SevenNet-l3i5 (machine-learned potential) run on MgHfNi4 (F-43m, No. 216) finished: VRH shear modulus G = 57.31 GPa, isotropic Young's modulus in the Voigt–Reuss–Hill (VRH) scheme = 155.6 GPa, single-crystal elastic constant C11 = 239.6 GPa, single-crystal elastic constant C12 = 152.7 GPa, single-crystal elastic constant C44 = 68.96 GPa, Hill-averaged Poisson ratio = 0.357
MACE-MPA-0 (machine-learned potential) run on CoPtPd5 (R3m) finished: VRH shear modulus G = 58.75 GPa, isotropic Young's modulus in the Voigt–Reuss–Hill (VRH) scheme = 158.2 GPa, single-crystal elastic constant C11 = 278.3 GPa, single-crystal elastic constant C12 = 132.8 GPa, single-crystal elastic constant C13 = 109.0 GPa, single-crystal elastic constant C33 = 285.9 GPa
PET-OMat-S (machine-learned potential) run on Mg4TiAg5 (P4/mmm) (remark: doubtful: it relaxed to a cell whose proportions differ from the given one's by over 8%) finished: VRH shear modulus G = 29.05 GPa, isotropic Young's modulus in the Voigt–Reuss–Hill (VRH) scheme = 76.42 GPa, single-crystal elastic constant C11 = 91.18 GPa, single-crystal elastic constant C12 = 54.99 GPa, single-crystal elastic constant C13 = 62.02 GPa, single-crystal elastic constant C33 = 80.97 GPa
rigid-ion Morse (force field) run on Sr4ZnO5 (I4/m, No. 87) finished: VRH shear modulus G = 45.12 GPa, isotropic Young's modulus in the Voigt–Reuss–Hill (VRH) scheme = 114.2 GPa, single-crystal elastic constant C11 = 158.5 GPa, single-crystal elastic constant C12 = 53.40 GPa, single-crystal elastic constant C13 = 34.94 GPa, single-crystal elastic constant C33 = 168.2 GPa
DFT-r2SCAN run on LuIn2BiTe4 (P2/m, No. 10) finished: VRH shear modulus G = 19.90 GPa, isotropic Young's modulus in the Voigt–Reuss–Hill (VRH) scheme = 49.48 GPa, Hill-averaged Poisson ratio = 0.243, polycrystalline longitudinal sound velocity = 2.914 km s⁻¹, polycrystalline transverse sound velocity = 1.697 km s⁻¹, Debye temperature from elastic constants = 173.4 K
MACE-MPA-0 (machine-learned potential) run on LaSnO2Br (Cm, No. 8) finished: VRH shear modulus G = 23.65 GPa, isotropic Young's modulus in the Voigt–Reuss–Hill (VRH) scheme = 60.44 GPa, highest Γ-point phonon frequency of the simulation cell = 481.7 cm^-1, ΔE relative to the I4mm configuration = 41.05 meV atom⁻¹, Hill-averaged Poisson ratio = 0.278, polycrystalline longitudinal sound velocity = 3.637 km s⁻¹
MEAM (force field) run on Co6Mn5Fe (C2/m, No. 12) finished: VRH shear modulus G = 62.13 GPa, isotropic Young's modulus in the Voigt–Reuss–Hill (VRH) scheme = 167.1 GPa, Hill-averaged Poisson ratio = 0.345, polycrystalline longitudinal sound velocity = 5.639 km s⁻¹, polycrystalline transverse sound velocity = 2.744 km s⁻¹, Debye temperature from elastic constants = 407.0 K
r2SCAN+rVV10 run on Sn2SiSSe5 (P3m1), on the lattice of Sn2GeSSe5 finished: VRH shear modulus G = 19.42 GPa, isotropic Young's modulus in the Voigt–Reuss–Hill (VRH) scheme = 48.29 GPa, single-crystal elastic constant C11 = 108.1 GPa, single-crystal elastic constant C12 = 35.65 GPa, single-crystal elastic constant C13 = 10.57 GPa
DFT-PBEsol run on BaSrIn2Al2Te8 (P422) finished: VRH shear modulus G = 13.76 GPa, isotropic Young's modulus in the Voigt–Reuss–Hill (VRH) scheme = 34.69 GPa, single-crystal elastic constant C11 = 38.63 GPa, single-crystal elastic constant C12 = 15.73 GPa, single-crystal elastic constant C13 = 13.39 GPa
SevenNet-0 (machine-learned potential) run on SrCoSb (P63/mmc, No. 194) finished: VRH shear modulus G = 20.94 GPa, isotropic Young's modulus in the Voigt–Reuss–Hill (VRH) scheme = 55.15 GPa, single-crystal elastic constant C11 = 93.84 GPa, single-crystal elastic constant C12 = 52.72 GPa, single-crystal elastic constant C13 = 30.19 GPa, single-crystal elastic constant C33 = 60.08 GPa
SevenNet-0 (machine-learned potential) run on MnVRh10 (Imm2, No. 44) (remark: not the ground state) finished: VRH shear modulus G = 52.96 GPa, isotropic Young's modulus in the Voigt–Reuss–Hill (VRH) scheme = 146.9 GPa, Hill-averaged Poisson ratio = 0.387, polycrystalline longitudinal sound velocity = 5.062 km s⁻¹, polycrystalline transverse sound velocity = 2.176 km s⁻¹, Debye temperature from elastic constants = 303.4 K
PET-OMat-S (machine-learned potential) run on Mn2N (dimanganese nitride) (Pnnm, No. 58) finished: VRH shear modulus G = 90.12 GPa, isotropic Young's modulus in the Voigt–Reuss–Hill (VRH) scheme = 218.2 GPa, Hill-averaged Poisson ratio = 0.211, polycrystalline longitudinal sound velocity = 5.921 km s⁻¹, polycrystalline transverse sound velocity = 3.584 km s⁻¹, Debye temperature from elastic constants = 551.6 K
PET-MAD-S 1.6 (machine-learned potential) run on AuBGeS4 (I-4, No. 82) finished: VRH shear modulus G = 20.87 GPa, isotropic Young's modulus in the Voigt–Reuss–Hill (VRH) scheme = 56.67 GPa, single-crystal elastic constant C11 = 96.88 GPa, single-crystal elastic constant C12 = 48.57 GPa, single-crystal elastic constant C13 = 55.91 GPa, single-crystal elastic constant C33 = 83.04 GPa
MACE-MPA-0 (machine-learned potential) run on Ta2Co3NiSi6 (R3m) finished: VRH shear modulus G = 59.85 GPa, isotropic Young's modulus in the Voigt–Reuss–Hill (VRH) scheme = 161.7 GPa, single-crystal elastic constant C11 = 249.8 GPa, single-crystal elastic constant C12 = 135.6 GPa, single-crystal elastic constant C13 = 143.4 GPa, single-crystal elastic constant C33 = 292.3 GPa
DFT-PBEsol run on Sn2PbCdS4 (Cmmm, No. 65) finished: VRH shear modulus G = 26.24 GPa, isotropic Young's modulus in the Voigt–Reuss–Hill (VRH) scheme = 69.42 GPa, Hill-averaged Poisson ratio = 0.323, polycrystalline longitudinal sound velocity = 4.029 km s⁻¹, polycrystalline transverse sound velocity = 2.060 km s⁻¹, Debye temperature from elastic constants = 241.6 K
PET-OMAD-S (machine-learned potential) run on MgHfZnCd (I4/mmm, No. 139) finished: VRH shear modulus G = 42.57 GPa, isotropic Young's modulus in the Voigt–Reuss–Hill (VRH) scheme = 108.8 GPa, highest Γ-point phonon frequency of the simulation cell = 252.2 cm^-1, ΔE relative to the Pmmm configuration = -15.38 meV atom⁻¹, Hill-averaged Poisson ratio = 0.279, polycrystalline longitudinal sound velocity = 4.056 km s⁻¹
DFT-r2SCAN run on antifluorite dilithium selenide finished: VRH shear modulus G = 27.88 GPa, isotropic Young's modulus in the Voigt–Reuss–Hill (VRH) scheme = 66.00 GPa, single-crystal elastic constant C11 = 69.26 GPa, single-crystal elastic constant C12 = 17.55 GPa, single-crystal elastic constant C44 = 29.32 GPa
optB88-vdW run on K2CdZnF6 (Fm-3m, No. 225) (remark: doubtful: the differences between the cells may be largely numerical noise or rounding) finished: VRH shear modulus G = 26.52 GPa, isotropic Young's modulus in the Voigt–Reuss–Hill (VRH) scheme = 70.26 GPa, single-crystal elastic constant C11 = 126.8 GPa, single-crystal elastic constant C12 = 36.84 GPa, single-crystal elastic constant C44 = 18.35 GPa
MACE-MPA-0 (machine-learned potential) run on Bi2S3O10 (C2/c, No. 15) finished: VRH shear modulus G = 19.78 GPa, isotropic Young's modulus in the Voigt–Reuss–Hill (VRH) scheme = 49.53 GPa, Hill-averaged Poisson ratio = 0.252, polycrystalline longitudinal sound velocity = 3.450 km s⁻¹, polycrystalline transverse sound velocity = 1.987 km s⁻¹, Debye temperature from elastic constants = 267.0 K
rev-vdW-DF2 run on Hf3SnS7Se (P3m1, No. 156) finished: VRH shear modulus G = 25.43 GPa, isotropic Young's modulus in the Voigt–Reuss–Hill (VRH) scheme = 62.12 GPa, single-crystal elastic constant C11 = 135.9 GPa, single-crystal elastic constant C12 = 28.22 GPa, single-crystal elastic constant C13 = 9.76 GPa
EAM (force field) run on Pt3Cu7 (Cm, No. 8) finished: VRH shear modulus G = 42.88 GPa, isotropic Young's modulus in the Voigt–Reuss–Hill (VRH) scheme = 117.0 GPa, Hill-averaged Poisson ratio = 0.364, polycrystalline longitudinal sound velocity = 3.788 km s⁻¹, polycrystalline transverse sound velocity = 1.750 km s⁻¹, Debye temperature from elastic constants = 254.8 K
MACE-MPA-0 (machine-learned potential) run on CoPd4Ni8 (C2/m, No. 12) finished: VRH shear modulus G = 78.50 GPa, isotropic Young's modulus in the Voigt–Reuss–Hill (VRH) scheme = 206.8 GPa, Hill-averaged Poisson ratio = 0.318, polycrystalline longitudinal sound velocity = 5.472 km s⁻¹, polycrystalline transverse sound velocity = 2.829 km s⁻¹, Debye temperature from elastic constants = 407.1 K
SevenNet-l3i5 (machine-learned potential) run on IrCo3Ru (R3m) finished: VRH shear modulus G = 92.53 GPa, isotropic Young's modulus in the Voigt–Reuss–Hill (VRH) scheme = 245.7 GPa, single-crystal elastic constant C11 = 454.2 GPa, single-crystal elastic constant C12 = 236.2 GPa, single-crystal elastic constant C13 = 95.08 GPa, single-crystal elastic constant C33 = 407.9 GPa
SevenNet-l3i5 (machine-learned potential) run on NbAu4 (I4/mmm, No. 139) finished: VRH shear modulus G = 7.37 GPa, isotropic Young's modulus in the Voigt–Reuss–Hill (VRH) scheme = 21.77 GPa, single-crystal elastic constant C11 = 163.6 GPa, single-crystal elastic constant C12 = 159.6 GPa, single-crystal elastic constant C13 = 149.1 GPa, single-crystal elastic constant C33 = 173.7 GPa